Calculated properties

Formula & Case & Functional & Remark & Reaction threshold energy from thermochemistry at 0 K [eV] \\
\hline
electron-attachment-induced cleavage of vapor-phase GaBr$_{2}$ into neutral GaBr and the atomic bromine anion & - & ωB97M-V//ωB97X-D3(BJ) & not checked against measurements & -1.80 \\
gas-phase dissociative electron attachment e⁻ + AuCl(CNMe) → Au(CNMe)⁻ (as loosely held pieces) + Cl & CNMe: methyl isocyanide & PBE0-D3(BJ)//ωB97X-D3(BJ) & not checked against measurements & 3.24 \\
the gas-phase dissociative ionization e⁻ + RuO2(OH) → RuO2 + OH⁺ + 2 e⁻ & - & ωB97M-V//ωB97X-D3(BJ) & not checked against measurements & 15.99 \\
gas-phase DEA channel SnH$_{2}$(OH$_{2}$) + e⁻ → SnH$_{2}$⁻ + H$_{2}$O & - & CCSD(T)//ωB97X-D3(BJ) & not checked against measurements & -0.72 \\
gas-phase electron-impact dissociative ionization MgCl(NCO) + e⁻ → NCO⁺ + MgCl + 2e⁻ & - & PBE0-D3(BJ)//ωB97X-D3(BJ) & not checked against measurements & 16.29 \\
gas-phase dissociative ionization e⁻ + ZrCp(NMe2)3 → ZrCp(NMe2)2⁺ + NMe2 + 2 e⁻ & - & ωB97M-V//ωB97X-D3(BJ) & not checked against measurements & 8.80 \\
the gas-phase ion-pair formation e⁻ + CaCl2 → CaCl⁺ + Cl⁻ + e⁻ & - & PBE0-D3(BJ)//ωB97X-D3(BJ) & not checked against measurements & 7.32 \\
the gas-phase dissociative ionization e⁻ + RhCl → Rh + Cl⁺ + 2 e⁻ & - & ωB97M-V//ωB97X-D3(BJ) & not checked against measurements; a ground state's spin is unsure; an atom's spin-orbit lowering may be too small & 16.72 \\